Calculated properties

We ran HSE06 on As substituting for Si (site 2 of 2) in CaPd3Si2 [Imm2] (1 in 12) and found that its substitution energy is 0.46 eV.

When substitutional Lu on the La site (Lu_La) in La2Y2Zr3O12 [R-3, no. 148] (1 in 4) is calculated with PET-MAD-S 1.6 (machine-learned potential), the substitution energy is 0.20 eV.

When H substituting for N in Ti2ZnN [P63/mmc] (1 in 8) is calculated with MS-PBEl (remark: doubtful: it includes the strain energy of another functional's geometry), the substitution energy is 3.88 eV.

We ran LDA on substitutional In on the Sn site (In_Sn) in SnGe5Se5Te [P3m1, no. 156] (1 in 4) (remark: doubtful: it includes the strain energy of another functional's geometry) and found that its substitution energy is 0.12 eV.